Computed values

formula & space group & system & functional & BTE-calculated κ$_{latt}$ in the direction of easiest heat flow at 300 K (DFT-HSE06) [W/(m·K)] & orientation-averaged phonon thermal conductivity at 300 K excluding phonon-isotope scattering (BTE with the HSE06 hybrid functional) [W/(m·K)] & 4-phonon scattering normalised by total scattering for heat-transporting modes at 300 K (phonon Boltzmann equation, HSE06 hybrid DFT) [%] & MFP below which phonons contribute 50% of κ$_{lat}$ at 300 K (HSE06, BTE) [nm] & a-axis lattice thermal conductivity at 300 K (BTE, HSE06) [W/(m·K)] & κ$_{lat}$ along the b axis at 300 K from the phonon Boltzmann equation in HSE06 [W/(m·K)] \\
\hline
ZnAg$_2$SiS$_4$ & Pc & temperature: 300 & HSE & 0.86 & 0.83 & 24.1 & 46.3 & 0.85 & 0.79 \\